First-principles data

Formula  Space group  Case  Method  Remark  Result
Ta2PtAl3  P63/mmc  -  WC  -  theoretical band gap 0.0 eV
ordered CaSn0.5Si0.5As2  I-4  -  PET-OMAD-S (machine-learned potential)  -  lowest optical phonon at the zone centre (negative if imaginary) 42.66 cm⁻¹
HgZn2S3  C2  -  PET-OMat-S (machine-learned potential)  -  shear modulus (Hill average) 26.28 GPa; Young's modulus (Hill average) 67.24 GPa; Poisson's ratio (Hill average) 0.279; longitudinal speed of sound in a polycrystal 3.854 km/s; transverse speed of sound in a polycrystal 2.133 km/s; elastic Debye temperature 258.6 K
Ga4AlBN6  R3  at a pressure of 4 GPa  r2SCAN meta-GGA  -  lowest optical phonon at the zone centre (negative if imaginary) 166.4 cm⁻¹
BaCuGe3  I4mm  -  PET-OMat-S (machine-learned potential)  -  lowest optical phonon at the zone centre (negative if imaginary) 90.42 cm⁻¹
pyrite-type platinum pernitride  -  -  WC  -  volume 9 Å³ per atom
PdAs2  C2/c  -  GGA-PBEsol  -  shear modulus (Hill average) 43.89 GPa; Young's modulus (Hill average) 113.3 GPa; Poisson's ratio (Hill average) 0.290; longitudinal speed of sound in a polycrystal 4.493 km/s; transverse speed of sound in a polycrystal 2.442 km/s
ordered CdS0.25Te0.625Se0.125  P1  -  HSE06 hybrid DFT  -  highest zone-centre vibration of the computed cell 258.8 cm⁻¹; energy of mixing from Cd4SSe3 and Cd4STe3 in the Pmn21 structure 3.251 meV/atom
ScGaAlN3  I4mm  -  rSCAN  -  theoretical smallest direct gap 1.235 eV
AsPO2F6  P-1  at 8 GPa  PBEsol+D3(BJ)  -  theoretical smallest direct gap 5.188 eV
ordered GeS0.8Te0.2  R-3m  -  r2SCAN meta-GGA  without LO-TO splitting  highest zone-center phonon frequency 246 cm⁻¹
PtNi5  P-6m2  ε_biax = -0.75% in the (0001) plane  PET-OMat-S (machine-learned potential)  -  energy relative to the unstrained cell 1.677 meV/atom; mean in-plane stress, positive in tension -3.061 GPa